Simulation summary

formula, space group, system, functional, remark, ΔE_sub [eV]
NiAl2O4, I41/amd, "P substituting for Al, 1 in 8", r2SCAN, doubtful: it includes the strain energy of another functional's geometry, 4.12